Calculated properties

When a sheet of GaTeSiAs (two layers, parallel, Te over Te) is calculated with r2SCAN+D3(BJ) (remark: doubtful), the electron affinity is 4.5 eV.